Simulation summary

| compound | case | functional | remark | result |
|---|---|---|---|---|
| a free-standing (011) film of 8 cation layers cut from polar orthorhombic (Pca21) Hf0.5Zr0.5O2 | polar axis c, Hf and Zr in alternate planes, with 2 H2O taken up on each face per 37 Å² cell | r2SCAN+rVV10 | not checked against measurements; it may have no barrier to the lower form; only metastable | spacing between cation layers 1 and 2 (counted from the polarization's positive face) 1.495 Å; spacing between cation layers 2 and 3 (counted from the polarization's positive face) 1.958 Å; spacing between cation layers 3 and 4 (counted from the polarization's positive face) 1.731 Å; spacing between cation layers 4 and 5 (counted from the polarization's positive face) 1.873 Å; spacing between cation layers 5 and 6 (counted from the polarization's positive face) 1.705 Å; spacing between cation layers 6 and 7 (counted from the polarization's positive face) 1.895 Å |
| polar o-phase (Pca21) ZrO<sub>2</sub> (010) film with 6 layers of metal ions and vacuum on both sides | polar axis: c, adsorbed HF: 1 per face, cell area: 27 Å² | r2SCAN+rVV10 | not checked against measurements | spacing between cation layers 1 and 2 (counted from the surface, mean of both faces) 2.325 Å; spacing between cation layers 2 and 3 (counted from the surface, mean of both faces) 2.711 Å; spacing between cation layers 3 and 4 (counted from the surface, mean of both faces) 2.344 Å |
| free-standing (112) slab of tetragonal (P42/nmc) HfO<sub>2</sub> with 10 cation layers | 3.6 x 3.6 x 5.2 Å reference cell for hkl, uncovered surfaces | r2SCAN+rVV10 | not checked against measurements; the film left that phase as it relaxed, and what it became depends on the search | spacing between cation layers 1 and 2 (counted from the surface, mean of both faces) 1.304 Å; spacing between cation layers 2 and 3 (counted from the surface, mean of both faces) 2.201 Å; spacing between cation layers 3 and 4 (counted from the surface, mean of both faces) 1.500 Å; spacing between cation layers 4 and 5 (counted from the surface, mean of both faces) 2.086 Å; spacing between cation layers 5 and 6 (counted from the surface, mean of both faces) 1.544 Å |